Calculated properties

IrAgCu3 in #8 / PET-OMat-S (machine-learned potential) / volume: 13.7 Å³/atom